When an O vacancy with added H near the interface of amorphous Al2O3 on amorphous SiO2 (1.2 Å into the amorphous Al2O3 from interface 1) is calculated with HISS (remark: one site in one model; shallow levels aren't counted; the passivant doesn't stay bonded at the defect; includes a wider rearrangement of the stack), the thermodynamically stable charge state with E_F at the valence band maximum of amorphous Al₂O₃ is 3 e and the stable charge q with the Fermi energy at the amorphous Al₂O₃ conduction-band edge is -1 e.